Computed values

1. Ca₆SeTe₃S₂ (space group No. 5): PET-OMAD-S (machine-learned potential) volume 27.1 Å³ per atom
2. L12 Ru₃Nb, +1% uniaxial deformation along [001]: SCAN volume 14.4 Å³ per atom